tetragonal Ga2Se2Te (I4_1md), (001) in-plane biaxial strain of +1.5% by r2SCAN => energy relative to the unstrained cell 2.343 meV/atom, mean in-plane stress, positive in tension 0.933 GPa
cubic TaNi (Pm-3m), using the TaCu cell parameters by MS2 => density of states within about 0.2 eV of the Fermi level 1.207 states/eV per atom, spin polarisation near the Fermi level -0.43 %, largest spin moment on one atom 0.271 μB
rhombohedral MgLa2HfO6 (R3) by HSE06 => onset of strong absorption (10 per μm) 6.739 eV, reflectance at 589 nm 12.35 %, refractive index at 589 nm 2.084, extinction coefficient at 589 nm 0.000, refractive index at 193 nm 2.754, extinction coefficient at 193 nm 0.005
rhombohedral InFeB2O6 (R-3), ↑↑↓ by r2SCAN => largest spin moment on one atom 4.149 μB, energy relative to the parallel start -12.22 meV per Fe atom
monoclinic C2H8MnN2O4Te2 (P2_1/c), P = 8 GPa by B3PW91 => largest spin moment on one atom 4.528 μB
tetragonal ordered InAs0.875Sb0.125 (P-4m2), (001) in-plane biaxial strain of +3.6% by GAM => mean in-plane stress, positive in tension 1.974 GPa
CuAu-I-type NiMn, using the RuMn cell parameters by WC => density of states within about 0.4 eV of the Fermi level 1.100 states/eV per atom, largest spin moment on one atom 3.103 μB
cubic In2Ga2PAs3 (F-43m) by r2SCAN => Poisson's ratio (Hill average) 0.262, Vickers hardness (empirical estimate) 5.675 GPa, longitudinal speed of sound in a polycrystal 4.733 km/s, transverse speed of sound in a polycrystal 2.688 km/s, elastic Debye temperature 304.5 K
rhombohedral Hg3Be2S5 (R3m), uniaxial strain ε = -3% along [0001] by r2SCAN => mean electron effective mass 0.13 electron masses
tetragonal Mn5Si2Al (I4/mmm), using the Mn5Ga2Al cell parameters by HISS => density of states within about 0.2 eV of the Fermi level 0.425 states/eV per atom, spin polarisation near the Fermi level -39.01 %, largest spin moment on one atom 3.720 μB
tetragonal CrZrNbN3 (I4mm) by SevenNet-0 (machine-learned potential) => elastic constant C44 53.38 GPa, Poisson's ratio (Hill average) 0.341, longitudinal speed of sound in a polycrystal 7.457 km/s, transverse speed of sound in a polycrystal 3.659 km/s, elastic Debye temperature 554.6 K
V3CP (Cmcm) by PBEsol+DMFT => largest lasting moment of a d shell in the paramagnet 0.155 μB, largest instantaneous moment of a d shell 1.817 μB, mass enhancement of the quasiparticles 1.234
tetragonal Hf4Pt4InGaSb2 (I-4) by HSE06 => density 12.90 g/cm³, mean distance to the nearest neighbour 2.693 Å, lattice constant a 6.274 Å, lattice constant c 12.58 Å, mean distance from the Ga site to its 4 nearest neighbours 2.690 Å
TiCrNb16 (C2/m) by r2SCAN => density 8.325 g/cm³, mean distance to the nearest neighbour 2.785 Å, lattice constant a 10.36 Å, lattice constant b 9.819 Å, lattice constant c 6.573 Å, β of the conventional cell 108.8 °
rhombohedral Sr3Ga2O6 (R-3c) by DD-r²SCANH => theoretical smallest direct gap 5.082 eV
Ir4MgZnTi2 (I4/mmm) by PET-MAD-S 1.6 (machine-learned potential) => bulk modulus 207 GPa